{"formula": "CuAgSb", "sg": "F-43m, No. 216", "xc": "PET-OMAD-S (machine-learned potential)", "remark": "without LO-TO splitting", "highest-frequency Γ mode without LO–TO splitting [cm^-1]": 183}
{"formula": "Y2O2Se", "sg": "P-3m1, No. 164", "xc": "PBEsol", "remark": "without LO-TO splitting", "highest-frequency Γ mode without LO–TO splitting [cm^-1]": 455}
{"formula": "MoP2", "sg": "C2/m, No. 12", "xc": "r2SCAN", "remark": "without LO-TO splitting", "highest-frequency Γ mode without LO–TO splitting [cm^-1]": 467}
{"formula": "Na2RbBN2", "sg": "I4/mmm, No. 139", "xc": "PBEsol+D3(BJ)", "remark": "without LO-TO splitting", "highest-frequency Γ mode without LO–TO splitting [cm^-1]": 1682}
{"formula": "ScZn2LiSe4", "sg": "I-42m, No. 121", "case": "at 0.5 gigapascals", "xc": "PET-OMat-S (machine-learned potential)", "remark": "without LO-TO splitting", "highest-frequency Γ mode without LO–TO splitting [cm^-1]": 339}
{"formula": "HfTiZnIn", "sg": "P4mm", "case": "-1.2% biaxial strain in the (001) plane", "xc": "r2SCAN", "remark": "without LO-TO splitting", "highest-frequency Γ mode without LO–TO splitting [cm^-1]": 229}
{"formula": "F", "sg": "P2_1/c, No. 14", "xc": "optB88-vdW", "remark": "without LO-TO splitting", "highest-frequency Γ mode without LO–TO splitting [cm^-1]": 889}
{"formula": "Zn4CdSe2Te3", "sg": "R3m, No. 160", "case": "-2% strain applied along the [1-100] axis", "xc": "HSE06", "remark": "without LO-TO splitting", "highest-frequency Γ mode without LO–TO splitting [cm^-1]": 224}
{"formula": "Al3InP3Sb", "sg": "Amm2, No. 38", "case": "lattice fixed to that of GaAl3P3Sb", "xc": "r2SCAN", "remark": "without LO-TO splitting", "highest-frequency Γ mode without LO–TO splitting [cm^-1]": 427}
{"formula": "NiReB2", "sg": "Amm2, No. 38", "xc": "PBEsol", "remark": "without LO-TO splitting", "highest-frequency Γ mode without LO–TO splitting [cm^-1]": 697}
{"formula": "SnPb4Te5", "sg": "R-3m, No. 166", "case": "under biaxial strain of -3% in the (0001) plane", "xc": "GFN1-xTB (tight binding)", "remark": "without LO-TO splitting", "highest-frequency Γ mode without LO–TO splitting [cm^-1]": 202}
{"formula": "In2BiSbTe6", "sg": "Pm, No. 6", "xc": "rVV10", "remark": "without LO-TO splitting", "highest-frequency Γ mode without LO–TO splitting [cm^-1]": 143}
{"formula": "ZnLiPt", "sg": "I4mm, No. 107", "xc": "PET-OMat-S (machine-learned potential)", "remark": "without LO-TO splitting", "highest-frequency Γ mode without LO–TO splitting [cm^-1]": 409}
{"formula": "Cs3NaMoWO8", "sg": "P3m1", "case": "+1% biaxial strain in the (0001) plane, other dimensions held", "xc": "PBEsol", "remark": "without LO-TO splitting", "highest-frequency Γ mode without LO–TO splitting [cm^-1]": 923}
{"formula": "Zn3HgSe3Te", "sg": "P3m1, No. 156", "xc": "Stillinger-Weber (force field)", "remark": "without LO-TO splitting", "highest-frequency Γ mode without LO–TO splitting [cm^-1]": 326}
{"formula": "Cu5Cr", "sg": "P4/mmm, No. 123", "xc": "r2SCAN", "remark": "not the ground state; doubtful; without LO-TO splitting", "highest-frequency Γ mode without LO–TO splitting [cm^-1]": 280}
{"formula": "Cs2Na2HgAs2", "sg": "R-3m", "xc": "LDA", "remark": "without LO-TO splitting", "highest-frequency Γ mode without LO–TO splitting [cm^-1]": 270}
{"formula": "HfZrN2", "sg": "P63/mmc", "xc": "PBEsol", "remark": "without LO-TO splitting", "highest-frequency Γ mode without LO–TO splitting [cm^-1]": 588}
{"formula": "Al3GaP3As", "sg": "Pmm2, No. 25", "xc": "r2SCAN", "remark": "without LO-TO splitting", "highest-frequency Γ mode without LO–TO splitting [cm^-1]": 465}
{"formula": "Hf2PSe2", "sg": "R-3m, No. 166", "xc": "HSE06+D3(BJ)", "remark": "without LO-TO splitting", "highest-frequency Γ mode without LO–TO splitting [cm^-1]": 397}
{"formula": "Al3GaBAs5", "sg": "R3m, No. 160", "case": "under biaxial strain of +1.5% in the (0001) plane", "xc": "PBEsol", "remark": "without LO-TO splitting", "highest-frequency Γ mode without LO–TO splitting [cm^-1]": 619}
{"formula": "SnSr2BaO", "sg": "P4/mmm, No. 123", "xc": "PBEsol", "remark": "without LO-TO splitting", "highest-frequency Γ mode without LO–TO splitting [cm^-1]": 246}
{"formula": "AuF2", "sg": "Cmce, No. 64", "case": "+2% [001] uniaxial strain, lateral dimensions fixed", "xc": "vdW-DF2", "remark": "without LO-TO splitting", "highest-frequency Γ mode without LO–TO splitting [cm^-1]": 421}
{"formula": "Li2CdGeBr6", "sg": "R3", "case": "on the lattice of Li2CdSnBr6", "xc": "PBEsol", "remark": "without LO-TO splitting", "highest-frequency Γ mode without LO–TO splitting [cm^-1]": 226}